Computed values

Formula & Space group & System & Method & Remark & Result \\
\hline
O_i near the SiO2/Si0.75Ge0.25(001) interface, Si0.75Ge0.25 coherently strained to Si & - & on the amorphous SiO2 side of interface 2 at 3.7 Å, 1 O + 1 Si neighbours in the 0 state and 2 Si in the -2 state & DFT-HSE06 & one site in one model; shallow levels aren't counted; the defect moves or rebonds away from this site; its depth differs with its charge & stable charge state at the VBM of Si0.75Ge0.25 -1 e; stable defect charge state at EF = EC of Si0.75Ge0.25 -2 e \\
gas-phase channel e⁻ + YCl3·C5H5N → YCl3⁺ + C5H5N + 2 e⁻ & - & py: pyridine & PBE0-D3(BJ)//ωB97X-D3(BJ) & not checked against measurements & thermochemical threshold Eth(0 K) 12.02 eV \\
Ge(111) with a single bromine atom chemisorbed on each first-layer germanium atom & - & etch step Br2(g) → Br (on a further Br) + Br (on the site's neighbour Br and a further Br), with none of the surface's bonds parted (the first reaction of Br2 near the Ge-Ge back bond of (*Ge)3GeBr), simulation box with 1.25 nm² in-plane area & r2SCAN+rVV10 & this method missed its lab check on barriers; a lower path may exist; another bond may react more easily & energy barrier from the adsorbed reactants to the transition state 2.13 eV; TS energy relative to isolated reactants 1.91 eV; reverse barrier height 0.34 eV; effective barrier (largest energy rise from an earlier to a later state along the pathway) 2.13 eV \\
bare CoSi2(111), ending in a Si-Co-Si trilayer & - & ordered monolayer of the thiol C12H26S (R-SH → RS* + ½ H2, R = dodecyl), 4.1 molecules/nm², 2 per cell & rev-vdW-DF2 & this kind of calculation missed its lab check; such tilts were far too large & average tail tilt angle from the surface normal 47 deg \\
monoclinic ZrO2 & - & Pt incorporated on the Zr sublattice, charge +1, spin 1/2, about C1 symmetry, nucleus: O with 3 Zr at 2.05 to 2.19 Å, 2.79 Å from the atom with the most spin & PBEsol on HSE06 geometries & - & ¹⁷O isotropic hyperfine coupling constant -3.14 MHz; uniaxial hyperfine constant b of the oxygen-17 nucleus (A∥ = a + 2b) -5.15 MHz; ¹⁷O nuclear quadrupole coupling e²Qq/h 0.72 MHz; integrated spin magnetization in the atom's Voronoi volume 0.032 electrons \\
gas-phase reaction Hf(CH3)2Cp2 + cyclo[OSiH2OSiH2OSiH2OSiH2] → Hf(OSiH2OSiH2OSiH2OSiH2(cyclo[CHCHCHCHCH]))(CH3)2Cp & - & second reactant: a molecular model of a siloxane ring of four Si; surface modeled: silica & PW6B95-D3(BJ)//ωB97X-D3(BJ) & not checked against measurements; another of the model's groups binds in the highest saddle, which may lie too low & 298 K activation enthalpy for the singlet channel measured from the separated-reactant asymptote 141.5 kJ mol⁻¹ \\
gaseous GaEt2Cl & - & name: chlorodiethylgallium & G0W0@ωB97X-D3(BJ)//ωB97X-D3(BJ) & not checked against measurements & ionization energy of occupied level 8, counted from the highest, degenerate levels grouped 14.8 eV; ionization energy of occupied level 9, counted from the highest, degenerate levels grouped 15.3 eV; ionization energy of occupied level 10, counted from the highest, degenerate levels grouped 20.1 eV; ionization energy of occupied level 11, counted from the highest, degenerate levels grouped 20.4 eV; ionization energy of occupied level 12, counted from the highest, degenerate levels grouped 23.8 eV; ionization energy of occupied level 13, counted from the highest, degenerate levels grouped 24.0 eV \\
Ta2N & P-31m & S trapped at a vacancy of Ta, S next to 5 Ta and 1 N, host N displaced off the lattice sites & DFT-r2SCAN & not checked against measurements; the lowest interstitial has a host atom off its site, which may take a high barrier to reach; in the undisturbed crystal it would dissolve less, bind to vacancies more strongly and perhaps move faster & binding energy Eb between the vacancy and the S interstitial (zero-point vibrations omitted, positive if binding is favourable) 2.93 eV; binding energy Eb between the vacancy and the S interstitial (zero-point vibrations included, positive if binding is favourable) 2.94 eV \\
reactant complex of the gas-phase abstraction Ti(N(CH3)2)2Cl2 + NH2 → Ti(CH3NCH2)(N(CH3)2)Cl2 + NH3 & - & spin multiplicity 2 & PW6B95-D3(BJ)//ωB97X-D3(BJ) & not checked against measurements & 298 K enthalpy referenced to the isolated reactants -47.8 kJ mol⁻¹ \\
Al(CH3)2Cl adsorbed on Al-terminated RuAl(100) precovered with 2.5 Me-amd per nm² & - & 1.61 nm² cell, Me-amd: N,N'-dimethylacetamidinate & optB88-vdW//rev-vdW-DF2 & the same calculation in rev-vdW-DF2 missed its lab check on clean surfaces & adsorption energy, with more negative values meaning stronger binding -1.50 eV \\
amorphous gallium-zinc oxide (1:1 Ga:Zn) & - & O atom (bonded to 2 Ga and 1 Zn; 3.05 Å from the defect) at an O vacancy holding one H (charge +1; as H on metal; the missing O was bonded to 3 Ga; nearest metals Ga at 1.9 Å, Ga at 2.4 Å, Ga at 2.8 Å, Zn at 2.9 Å and Zn at 3.4 Å) & DFT-r2SCAN & not checked against measurements; a learned potential made the glass; without the cell's charged background, about 0.2 eV higher per unit of positive charge; with the core hole its sign may differ & initial-state contribution to the O 1s binding energy shift from the average over O atoms in the defect-free film 0.43 eV; initial-state ΔBE(O 1s) vs. the same atom without the defect 0.23 eV \\
Au segregated at the Σ3 (111)[1-10] symmetric tilt grain boundary in fcc Cu & - & 0.66 nm² per solute atom & RPBE & only its sign in r2SCAN was checked against measurements & Rice-Wang embrittlement energy per solute atom, signed negative for embrittlers and positive for cohesion enhancers, solute at its lowest-energy site on either fracture surface -0.53 eV \\
WOF4* → WOF3* + F* on H-precovered, Si-terminated tetragonal WSi2(112) (7.2 H/nm²) & - & slab area 1.24 × 10⁻¹⁴ cm² per cell & harmonic transition-state theory on RPBE//rev-vdW-DF2 & the barrier may be too high, as the path starts above the reactants' lowest state; the layer rearranges into a higher form than its reference, and a lower one may exist; any barrier to entering the layer is left out; may be too fast, as any rise to the separated fragments isn't counted & log10 of the reactive sticking coefficient at 300 °C, neglecting site blocking by the layer -12.8 \\
TiC & Fm-3m & O trapped at a vacancy of C, O next to 6 Ti, including the vacancy's formation, O taken from O2 gas, removed C referred to the pure element & r2SCAN+rVV10 on rescaled r2SCAN geometries & not checked against measurements & E_sol (no ZPE) -4.60 eV; ΔE_sol (with r2SCAN ZPE correction) -4.58 eV \\
pristine Mo(110) slab & - & band of the C-O stretch of O bonded to C and Mo (one mode per cell) at the reacting site after the step W(CO)6 → W(CO)5* + CO*, computational cell 1.1 nm² in area & rev-vdW-DF2 & not checked against measurements; the product may have lower forms & IR intensity per cell with the field normal to the surface 5.9 km/mol \\
clean amorphous Al2O3 surface & - & C atom (in C2H3O2; bonded to 2 O and C) of reacted acetic acid (split into C2H3O2 (on Al) and H (on O)), surface coverage 0.90 nm⁻² & PBEsol ΔSCF on r2SCAN+rVV10 geometries & one small patch, and a learned potential made the glass; other products may be lower; less sure, as electrons probably drifted into a level that the hole pulls down & C 1s binding energy (referenced to the vacuum level of the adsorbate-free surface, calibrated to one measured line) 294.39 eV \\
BF* + H* -> HF* + B* step on the Rh(100) slab & - & - & rev-vdW-DF2 & not checked against measurements & ΔE_rxn (species adsorbed separately) 1.42 eV \\
Co/Rh(2 ML)/Ir(111) (single adatom, pseudomorphic film) & - & - & DFT-PBEsol & the added element's arrangement is assumed & shortest distance to an Rh atom at the most stable adsorption site 2.32 angstrom; vertical adatom height in the most favourable adsorption site, referenced to the clean surface's outermost atom 1.63 angstrom; q_Bader at the most stable adsorption site 0.31 e; adatom spin moment magnitude (Hirshfeld) at the preferred adsorption site 2.19 μB; hcp-site energy referenced to the fcc site -0.140 eV \\
germanium Ge-Ge bond oxidation (aqueous, oxidizer H2O2, cluster model Ge(GeH3)(OH)F-GeH3) & - & 3 extra explicit H2O, [etchant] = 1 M, multistep oxidation pathway & ωB97M-V/SMD//B3LYP-D4 & this method missed its lab check; ωB97M-V's barriers for Ge and SiGe are far above those from measured etch rates & gas-phase electronic contribution to ΔG‡ at 25 °C -11.2 kJ mol⁻¹; ΔΔG‡_solv (continuum model, 25 °C) 69.7 kJ mol⁻¹; zero-point component ΔE_ZPE of the Gibbs activation energy at 25 °C 3.0 kJ mol⁻¹; thermal enthalpy correction to ΔG‡ (excluding ZPE) at 25 °C -2.6 kJ mol⁻¹; activation entropy term −TΔS‡ at 25 °C 60.2 kJ mol⁻¹ \\
bimolecular gas-phase exchange SiH2ClCH3 + BH3 → SiH3Cl + BH2CH3 & - & - & ωB97M-V//ωB97X-D3(BJ) & not checked against measurements & 298 K activation enthalpy for the singlet channel measured from the separated-reactant asymptote 53.7 kJ mol⁻¹ \\
IrAl3 & No. 194 & (0001)-oriented surface, Na3As prototype, 15.5 Å slab, stepped termination, in-plane cell a = 8.53 Å, b = 8.53 Å, γ = 60° & DFT-r2SCAN & r2SCAN probably overstates the clean faces' magnetism; may depend on the slab's thickness & work function Φ (the lower of its 2 distinct values) 3.78 eV; work function Φ (the higher of its 2 distinct values) 4.75 eV \\
hydroxylated monoclinic HfO2(-111) slab carrying 2.3 bridging and 2.3 terminal OH groups per square nanometer & - & band of the Hf-F stretch of F bonded to Hf and W (mixed with the antisymmetric W-F stretch of F bonded to Hf and W; skeletal bend at W bonded to five F and two O; the lower in wavenumber of 2 such; one mode per cell) at the reacting site after the step O-H* + WF6 → O-WF5* + HF, computational cell 1.3 nm² in area & DFT-PBEsol & not checked against measurements; other bonds also changed, which the equation doesn't show; the product may have lower forms & IR intensity per cell with the field normal to the surface 0.9 km/mol \\
TiBr4 adsorbed on Al-terminated γ-TiAl(110) precovered with 7.3 Br per nm² & - & 1.37 nm² cell & optB88-vdW//rev-vdW-DF2 & the same calculation in rev-vdW-DF2 missed its lab check on clean surfaces; the surface itself rearranges; an adsorbed state may be short-lived; the layer has a lower arrangement that the search missed; may include a further rebuilding of the surface & adsorption energy, with more negative values meaning stronger binding -0.73 eV \\
reactant complex of the gas-phase abstraction Ru(CH2CHCH2)2(cod) + H → Ru(cyclo[CH2CH2CHCHCH2CHCHCH])(CH2CHCH2)2 + H2 & - & doublet; cod: 1,5-cyclooctadiene & ωB97X-D3(BJ) & - & entropy minus the summed entropies of the isolated reactants, all at 1 bar and 298 K -68.6 J/(mol K); internuclear distance R(Ru–H) of the additional bond between the two reactant fragments 1.59 angstrom; Ru-H MBO (additional reactant–reactant bond) 0.68; internuclear distance R(C–H) of the additional bond between the two reactant fragments 2.03 angstrom; Σq_Hirshfeld (atoms of reactant 1) 0.03 e; net spin population (α − β) on the first reactant moiety 1.00 \\
reaction Co(tmeda)Cl2* → Co(CH3N(CH2)CH2CH2N(CH3)CH3)Cl2* + H* on Co/Si-terminated CoSi(100) precovered with 10.2 H per nm² & - & 1.56 nm² cell, tmeda: tetramethylethylenediamine & RPBE//rev-vdW-DF2 & the clean surface was searched harder than the layer; it binds differently on the clean surface & ETS(covered) − ETS(clean), both relative to the gas phase 3.18 eV \\
hydroxylated (111) surface of MgO with a bridging OH coverage of 13.1 nm⁻² & - & C atom (bonded to 2 F, and to O of the surface) of intact adsorbed CF2, surface coverage 1.09 nm⁻² & HSE06 ΔSCF on r2SCAN+rVV10 geometries & not checked against measurements; at best metastable, as a reacted form is lower & shift in C 1s core ionisation energy relative to carbon attached to 2 F in CF2 gas -6.87 eV \\
amorphous Al3O3N network & - & reaction Al-N + NH3 → Al-NH2 + H-N of one molecule with one Al-N bond, reaction at Al having 1 Al–O and 3 Al–N bonds, cleaving a representative 1.91 Å bond to N that is 4-fold coordinated by Al at 87°, 113° and 114° to the cleaved bond & transition-state theory on r2SCAN+rVV10 & not checked against measurements; a learned potential made the glass; other bonds change too; the search is unsure in glasses with a metal; the attacked bond doesn't fully break; no tunnelling or back reaction & log10 of the reaction rate per bond in s⁻¹ at 400 °C, in equilibrium with the gas at 1 bar -21.0; log10 of the reaction rate per bond in s⁻¹ at 900 °C, in equilibrium with the gas at 1 bar -10.1 \\
otherwise clean InAs(110) surface & - & reaction C2H5* + H* → C2H6(g) (recombinative desorption) at two top atoms that face each other across a trough (In-C2H5 and As-H), slab model with a 1.57 nm² lateral cell & rev-vdW-DF2//r2SCAN+rVV10 & not checked against measurements & ΔE to the non-interacting products (reaction energy) -0.85 eV; surface reaction energy excluding product desorption -1.06 eV; E_des of the gaseous product 0.20 eV \\
Si–Si bond scission by HF2⁻ in water for the silicon model cluster SiF3–SiH2F & - & with 3 extra explicit water molecules and 1 M etchant, via an associative route other than the lowest route identified & ωB97M-V/C-PCM//B3LYP-D4 & this method missed its lab check & Gibbs free energy barrier at 25 °C (largest rise from the reactants or any preceding minimum) 69.1 kJ mol⁻¹ \\
reaction CH2OH* → CHOH* + H* on Si-terminated ZrSi2(021) (axes c < a < b) & - & - & rev-vdW-DF2 & this method missed its lab check & energy barrier for the surface reaction from the adsorbed initial state 1.17 eV \\
amorphous InGaZnO_x (In/Ga/Zn molar ratio 10/1/1) & - & mean spectrum of 8 random O atoms, quenched structure 5, no defects, broadening of 1 eV, energy axis shifted so the ZnO peak matches experiment & r2SCAN with half a core hole & not checked against measurements; a learned potential made the glass & cross section at the 1st of 2 maxima in the O K-edge NEXAFS spectrum 1.13 Mb; oxygen K-edge photoabsorption cross section at peak 2 of 2 0.87 Mb \\
hydroxylated α-cristobalite SiO2(101) (single silanols, 4.9 OH/nm²) & - & band of the O-H stretch of weakly hydrogen-bonded OH bonded to Ru and Si (one mode per cell) at the reacting site after the step O-Ru(EtCp)* + N2H4 → O-Ru(NHNH2)* + EtCpH (earlier: Ru(EtCp)(dmpd) binds at O-H and loses dmpd as Hdmpd; dmpd = 2,4-dimethylpentadienyl), computational cell 1.6 nm² in area & r2SCAN+rVV10 & such values missed their lab check in r2SCAN+rVV10; the product may have lower forms; rough for a hydrogen-bonded group & anharmonic wavenumber estimated from a Morse potential 3370 cm⁻¹ \\